- Pt4BeZn2 (P4/mmm): r2SCAN computed bandgap energy 0.0 eV